Within BEEF-vdW, W2VSnS8 in Imm2 is found to have a magnetic moment per atom of 0.10 μB per atom.
Within LDA, tetragonal Hf5Mn4Cu in #123 is found to have a magnetic moment per atom of 0.13 μB per atom.
In the lab, Fe2N (ζ, Pbcn) shows a saturation moment per atom of 0.033 μB (0 K). Within GGA-PBEsol, trigonal diiron nitride in #162 is found to have a magnetic moment per atom of 0.89 μB per atom.
Within r2SCAN+rVV10+SOC, triclinic C10H22MnN4O16P4 in #2 (at p = 2.5 GPa) is found to have a magnetic moment per atom of 0.09 μB per atom.
triclinic Li4MnVP3O12 in #1 was studied in r²SCAN, where its magnetic moment per atom equals 0.33 μB per atom.
tetragonal MnCo3Al2 in #123 was studied in SCAN, where its magnetic moment per atom equals 0.76 μB per atom.
cubic BaSrLaRuO6 in #216 was studied in OFR2 (remark: not the ground state), where its magnetic moment per atom equals 0.30 μB per atom.
Within r²SCAN, orthorhombic Fe5Pt6Mn in #65 is found to have a magnetic moment per atom of 1.86 μB per atom.
monoclinic Mn3AlTe6 in #6 (at p = 3 GPa) was studied in r²SCAN, where its magnetic moment per atom equals 1.01 μB per atom.
Within r2SCAN+SOC, cubic HfMnCoSn in #216 (keeping the TiMnCoSn lattice) (remark: doubtful: the run may have ended in a false, metastable or unconverged electronic or spin state) is found to have a magnetic moment per atom of 0.90 μB per atom.
In the lab, unstrained U3Sb4 (Th3P4 type, I-43d) shows a saturation moment per atom of 0.669 μB. Within GGA-PBEsol, cubic U3Sb4 in #220 ((111) biaxial strain, ε = +1.6%) is found to have a magnetic moment per atom of 0.86 μB per atom.
Within r²SCAN, monoclinic SrCuCrS3 in #11 (up-up-down-down spin configuration) is found to have a magnetic moment per atom of 0.00 μB per atom.
Within LDA, monoclinic C6H14Cl4CoN2 in #14 is found to have a magnetic moment per atom of 0.11 μB per atom.
Fe2Pt in P-3m1 was studied in GGA-PBEsol, where its magnetic moment per atom equals 2.03 μB per atom.
Within LDA, hexagonal neptunium triiodide in #176 (remark: not the ground state) is found to have a magnetic moment per atom of 1.00 μB per atom.
orthorhombic ErSeI in #59 ((001) biaxial strain, ε = +0.5%) was studied in rVV10 (remark: not the ground state), where its magnetic moment per atom equals 0.97 μB per atom.
Within AM05, cubic TaFe4Cd in #216 is found to have a magnetic moment per atom of 1.08 μB per atom.
Within r²SCAN, monoclinic Co2Ni3Pt3Al4 in #6 (at p = 5 GPa) is found to have a magnetic moment per atom of 0.33 μB per atom.
hexagonal Co4PdCu in #174 (keeping the Co4NiCu lattice) was studied in r2SCAN+SOC, where its magnetic moment per atom equals 1.24 μB per atom.
Within PBEsol+SOC, tetragonal MnRhAu in #129 is found to have a magnetic moment per atom of 1.23 μB per atom.
Within rMS-RPBEl, hexagonal WVS2Se2 in #187 is found to have a magnetic moment per atom of 0.15 μB per atom.
Within r2SCAN+rVV10, α-nickel molybdate ((100) biaxial strain, ε = +0.8%) is found to have a magnetic moment per atom of 0.33 μB per atom.
hexagonal UCuGe in #187 was studied in rVV10, where its magnetic moment per atom equals 0.96 μB per atom.
rhombohedral Hf2MnCo3 in #166 was studied in LDA, where its magnetic moment per atom equals 0.32 μB per atom.
Within HSE06, orthorhombic Fe5In2Si in #69 (keeping the Fe5Al2Si lattice) is found to have a magnetic moment per atom of 1.11 μB per atom.
MnPt7 in I4/mmm (+0.75% uniaxial strain along [001]) was studied in SOGGA11, where its magnetic moment per atom equals 0.00 μB per atom.
Within GGA-PBEsol, orthorhombic TbOF in #67 is found to have a magnetic moment per atom of 0.00 μB per atom.
Within r²SCAN, rhombohedral MnBO3 in #167 is found to have a magnetic moment per atom of 0.80 μB per atom.
trigonal SrRuTeO6 in #149 ((0001) biaxial strain, ε = -1.5%) was studied in HSE06, where its magnetic moment per atom equals 0.22 μB per atom.
tetragonal MnPt6In in #123 was studied in PBEsol+SOC, where its magnetic moment per atom equals 0.50 μB per atom.
NaReF6 in Fm-3m was studied in SCAN+rVV10, where its magnetic moment per atom equals 0.25 μB per atom.
tetragonal Cr2Ru3Sn in #123 (keeping the Cr2Ru3Al lattice) was studied in BEEF-vdW, where its magnetic moment per atom equals 0.51 μB per atom.